BiSbSi2O7 [C2]
functional: LDA
heat of formation: -2.33 eV/atom